Calculated properties

compound & symmetry & case & method & result \\
\hline
Nb3Au2 & I4/mmm & - & r²SCAN & shear modulus 61 GPa; Young's modulus 166 GPa \\
Ni2TiAl & Fm-3m & - & r²SCAN & net moment 0.00 μB per atom \\
VCo2Ni & P4/mmm & - & r²SCAN & energy of formation -0.10 eV per atom \\
BaW2O6 & C2/m & (001) facet & r²SCAN & surface energy 0.83 J/m² \\
YIrSi & Pnma & (101) facet & r2SCAN+rVV10 & surface energy 1.54 J/m² \\
Ta3W5 & Im-3m & interstitial S & r²SCAN & binding energy of one added S atom -2.77 eV; volume that one added S atom takes up 19.5 Å³; change of the cell's net moment with one S atom added 0.00 μB \\
Sr3AgSn12O16 & P1 & - & r²SCAN & net moment 0.00 μB per atom \\
Zr15TaO32 & I222 & - & r²SCAN & shear modulus 66 GPa; Young's modulus 178 GPa \\
diniobium carbide (Nb2C) & P-3m1 & isolated Al solute atom & r²SCAN & heat of solution of Al on C's site 3.78 eV; heat of solution of Al on C's site at saturation 4.83 eV; change of volume by one atom of Al on C's site 10.8 Å³ \\
SmNiGa2 & Cmmm & (131) facet & RPBE & adsorption energy of S by RPBE -2.03 eV \\
In3AsS3 & Cm & - & r²SCAN & theoretical band gap 1.34 eV \\
Ti2Ga3 & P4/m & (210) facet & r²SCAN & surface energy 1.57 J/m² \\